Computed values

When C$_2$H$_5$ adsorbed on Al-terminated θ-CuAl$_2$(001) (1.46 nm² cell) is calculated with rev-vdW-DF2 (remark: not checked against measurements), the mean formation energy per adsorbate (0.7 per nm², against CH4(g) and H2(g)) is 0.85 eV, the mean formation energy per adsorbate (1.4 per nm², against CH4(g) and H2(g)) is 0.83 eV and the mean formation energy per adsorbate (2.7 per nm², against CH4(g) and H2(g)) is 0.81 eV.
We ran RPBE//rev-vdW-DF2 on an adlayer of ZrCp on Si-terminated ZrSi2(021) (axes c < a < b) (0.92 nm² cell) (remark: not checked against measurements) and found that its mean formation energy per adsorbate (1.1 per nm², against Zr(s), CH4(g) and H2(g)) is 3.96 eV, its mean formation energy per adsorbate (2.2 per nm², against Zr(s), CH4(g) and H2(g)) is 4.33 eV, its mean formation energy per adsorbate (3.3 per nm², against Zr(s), CH4(g) and H2(g)) is 4.79 eV and its mean formation energy per adsorbate (4.4 per nm², against Zr(s), CH4(g) and H2(g)) is 5.34 eV.